Simulation summary

Zr3W3N4 (space group C2, #5), (100) surface plane, film 7.8 angstroms in thickness by r2SCAN meta-GGA → N(E) within ~0.2 eV of E_F 0.422 states/eV per atom
Cr3Co (space group Cmcm, #63), (001) surface plane, film 8.0 angstroms in thickness by PBEsol+DMFT → computed E_gap 0.00 eV
La2MnAuN (space group P4/mmm, #123), V_La^{0} center, 30-atom cell, μ_i = μ_i(pure element) by r²SCAN+rVV10 → formation enthalpy 2.99 eV
Ga2SnI6 (space group R3, #146), sheet, layer count 4 by MS0 → CBM depth below vacuum 3.58 eV
FeCo5Pd2 (space group P3m1, #156), (11-20) surface plane, film 3.8 angstroms in thickness by HSE06 hybrid DFT (remark: doubtful: it includes the strain energy of another functional's geometry) → γ_surf 1.55 J/m^2
Hf3Te2 (space group I4/mmm, #139), Mg_Hf center (13-fold site), 1-in-15 replacement by r2SCAN meta-GGA → N(E) within ~0.4 eV of E_F 0.498 states/eV per atom
HfTaN (space group P4/nmm, #129), Bi_Ta center, 1-in-8 replacement by r2SCAN meta-GGA → unit cell dimension a 3.263 Å, c-axis length 8.024 Å, average distance from the dopant site to its nearest neighbor 2.447 Å, volumetric strain based on volume per atom 1.104 %
Ga4AlBAs4Sb2 (space group Cm) by SevenNet-0+D3(BJ) (machine-learned potential) → mean atomic volume 22.5 Å^3/atom